GGA-PBEsol run on CaF2 (Fm-3m), +2.4% biaxial strain in the (001) plane finished: strain energy = 8.363 meV atom⁻¹, average in-plane stress (tensile positive) = 4.166 GPa
PBE+D3(BJ) run on InGaSSe (P-6m2, No. 187), under biaxial strain of +0.75% in the (0001) plane finished: strain energy = 0.834 meV atom⁻¹, average in-plane stress (tensile positive) = 0.694 GPa
GGA-PBE run on BaSrTi₂O₆ (P4mm, No. 99), under biaxial strain of +0.8% in the (001) plane finished: strain energy = 1.318 meV atom⁻¹, average in-plane stress (tensile positive) = 2.113 GPa
GFN1-xTB (tight binding) run on wurtzite AlP, +2% uniaxial strain parallel to [1-100] finished: strain energy = 2.661 meV atom⁻¹, uniaxial stress (+ tensile, − compressive) = 1.978 GPa
PET-OMAD-S (machine-learned potential) run on tetragonal TaRu, +1.2% uniaxial strain parallel to [100] finished: strain energy = 1.385 meV atom⁻¹, uniaxial stress (+ tensile, − compressive) = 2.365 GPa
PET-OMat-S (machine-learned potential) run on KLaSn₂O₆ (Amm2, No. 38), +2% equibiaxial strain in (010), other strain components zero finished: strain energy = 10.41 meV atom⁻¹, average in-plane stress (tensile positive) = 5.532 GPa
r²SCAN run on HfZr₂TiO₈ (C222, No. 21), uniaxial ε_[001] = +1.6%, ε_⊥ = 0 finished: strain energy = 2.948 meV atom⁻¹, uniaxial stress (+ tensile, − compressive) = 4.318 GPa
PET-OMat-S (machine-learned potential) run on SiGe5N8 (Pm), +3% biaxial strain in the (001) plane, other dimensions held finished: strain energy = 27.90 meV atom⁻¹, average in-plane stress (tensile positive) = 11.39 GPa
PET-OMat-S (machine-learned potential) run on tetragonal perovskite PbTiO₃, under biaxial strain of -0.5% in the (110) plane (remark: doubtful: it relaxed to a cell whose proportions differ from the given one's by over 8%) finished: strain energy = 0.333 meV atom⁻¹, average in-plane stress (tensile positive) = -0.763 GPa
PET-OMAD-S+D3(BJ) (machine-learned potential) run on InGaO₃ (R-3, No. 148), under biaxial strain of +1.2% in the (0001) plane finished: strain energy = 3.811 meV atom⁻¹, average in-plane stress (tensile positive) = 4.460 GPa
EAM (force field) run on Mo₃Ag (P2/m, No. 10), uniaxial ε_[100] = +3%, ε_⊥ = 0 finished: strain energy = 13.96 meV atom⁻¹, uniaxial stress (+ tensile, − compressive) = 8.918 GPa
CHGNet 0.3.0 (machine-learned potential) run on Li2TaNbO6 (Pmm2), +2.4% shear strain between [010] and [001] finished: strain energy = 0.608 meV atom⁻¹, shear stress component = 0.620 GPa
DFT-LDA run on Cu2ZnSnS4 (I-4), +3.38% shear strain between [100] and [001] finished: strain energy = 3.280 meV atom⁻¹, shear stress component = 1.651 GPa
r²SCAN+D3(BJ) run on SnSSe, 2D slab, +1.5% in-plane biaxial strain finished: strain energy = 4.668 meV atom⁻¹, mean in-plane stress (σ_xx + σ_yy)/2 (negative in compression) = 1.317 N/m
MACE-MPA-0 (machine-learned potential) run on Hg₄ZnSe₅ (R3m, No. 160), -2% uniaxial strain parallel to [0001] finished: strain energy = 2.196 meV atom⁻¹, uniaxial stress (+ tensile, − compressive) = -1.166 GPa
GGA-PBEsol run on Li2ZrN2 (P-3m1), +1.5% uniaxial strain along [11-20] finished: strain energy = 2.162 meV atom⁻¹, uniaxial stress (+ tensile, − compressive) = 4.876 GPa
MACE-MPA-0 (machine-learned potential) run on Pd₂GeSi (Pmn2₁, No. 31), under biaxial strain of -0.75% in the (001) plane finished: strain energy = 0.889 meV atom⁻¹, average in-plane stress (tensile positive) = -1.238 GPa
MACE-MPA-0 (machine-learned potential) run on SrCaCo₂O₄ (I4/mmm, No. 139), under biaxial strain of +0.75% in the (110) plane finished: strain energy = 0.583 meV atom⁻¹, average in-plane stress (tensile positive) = 0.933 GPa
GGA-PBE run on Zr₃Fe₄Sb₂ (P-62m, No. 189), +4.5% uniaxial strain parallel to [11-20] finished: strain energy = 14.03 meV atom⁻¹, uniaxial stress (+ tensile, − compressive) = 5.508 GPa
PET-OMAD-S (machine-learned potential) run on Sn₃GeSi₂N₈ (C2, No. 5), +1.6% uniaxial strain parallel to [010] finished: strain energy = 1.222 meV atom⁻¹, uniaxial stress (+ tensile, − compressive) = 1.902 GPa
GGA-PBEsol run on berthierite (FeSb₂S₄) (Pnma, No. 62), under biaxial strain of +1.2% in the (001) plane finished: strain energy = 2.087 meV atom⁻¹, average in-plane stress (tensile positive) = 1.402 GPa
GGA-PBEsol run on RbCl (Pm-3m), +3.6% uniaxial strain along [110] finished: strain energy = 2.558 meV atom⁻¹, uniaxial stress (+ tensile, − compressive) = 0.797 GPa
GGA-PBEsol run on Na₂CaSnO₄ (C2/m, No. 12), under biaxial strain of +0.8% in the (010) plane finished: strain energy = 0.705 meV atom⁻¹, average in-plane stress (tensile positive) = 1.273 GPa
MACE-MPA-0 (machine-learned potential) run on Sc₆MgCdC₂ (Fm-3m, No. 225), +3% equibiaxial strain in (001), other strain components zero finished: strain energy = 20.03 meV atom⁻¹, average in-plane stress (tensile positive) = 5.218 GPa